monoclinic Na3TeF7 in Cm, no. 8 was studied in r²SCAN+rVV10, where its volume equals 13.9 Å³ per atom.